Calculated properties

Crystal & Symmetry & Functional & Shear modulus [GPa] & Young's modulus [GPa] \\
\hline
As2BaNi2O8 & #148 & r²SCAN & 45 & 111 \\
Cl15CoZr6 & #229 & r2SCAN+rVV10 & 24 & 59 \\
Li7Mn16O32 & P1 & r2SCAN+U & 66 & 168 \\
RhSnTb & #189 & r²SCAN & 41 & 110 \\
I6Na2Zr & #148 & r2SCAN+rVV10 & 7 & 19 \\
BIr6Nb2 & #225 & r²SCAN & 123 & 328 \\
AlGe2La2 & #15 & r2SCAN+rVV10 & 45 & 113 \\
YSc2SbTe3 & P21/m & r2SCAN+rVV10 & 26 & 66 \\
O12Ru4Zn3 & #204 & r²SCAN & 93 & 246 \\
CuInMgTe3 & #20 & r2SCAN+rVV10 & 18 & 47 \\
Be2Ru & #194 & r²SCAN & 137 & 338 \\
CoCu & #156 & r²SCAN & 75 & 198 \\
BiGe16O48Sr15 & #107 & r²SCAN & 124 & 303 \\
C2Cr4GaZn & #187 & r²SCAN & 87 & 214 \\
Al8LiNi4 & #139 & r2SCAN+rVV10 & 78 & 194 \\
BaO3Sr2 & #71 & r2SCAN+rVV10 & 51 & 128 \\